Simulation summary

bare (0001)-oriented ruthenium surface, surface Ru atom (bonded to H and 9 Ru, and to C of the adsorbate; level with the adsorbate-free surface's top heavy atom; one of 4 alike) beside intact adsorbed Pt(MeCp)Me3, surface coverage 0.99 nm⁻² by r2SCAN on r2SCAN+rVV10 geometries (remark: partly dissociated, with a bond stretched by over 18%; at best metastable, as a reacted form is lower) => ground-state Bader charge of Ru 0.04 e, Q_Bader of Ru (final state, incl. core-hole charge) -0.24 e